First-principles data

crystal  symmetry  functional  calculated density [g/cm3]  ΔE vs. competing phases [meV atom⁻¹]
MnLi3F6  C2/m  r2SCAN+U  3.23  58